Simulation summary

When Sc5SeS4 (R-3m) is calculated with r²SCAN, the field gradient Vzz (Se) is 3.43 ×10²¹ V/m² and the field gradient's asymmetry (Se) is 0.00.